Computed values

Task: estimate the r²SCAN result for orthorhombic ordered In0.25Ga0.75P0.5Sb0.5 [Fmm2] (remark: doubtful: it includes the strain energy of another functional's geometry).
Answer: energy relative to the composition-weighted average of In2PSb and Ga2PSb in their P-4m2 forms 10.85 meV per atom